Calculated properties

CaB₂Se₄ (Cccm, no. 66) was studied in SevenNet-0 (machine-learned potential), where its volume per atom equals 21.4 Å^3/atom. Within DFT-LDA, Ga₂HgSe₂ (C2/m, no. 12) is found to have a volume per atom of 25.3 Å^3/atom.